Crystal	Functional	Remark	Rate per path of hopping in the second easiest direction (25 °C) [s⁻¹]	Rate per path of hopping in the second easiest direction (100 °C) [s⁻¹]	Rate per path of hopping in the second easiest direction (250 °C) [s⁻¹]	Rate per path of hopping in the second easiest direction (400 °C) [s⁻¹]
single zirconium atom on the (101̄0) face of ruthenium	transition-state theory on r2SCAN+rVV10 with PBEsol's prefactor	this method missed its lab check on barriers; the slab's magnetism may be an artefact	2.2e-10	4.7e-06	0.41	220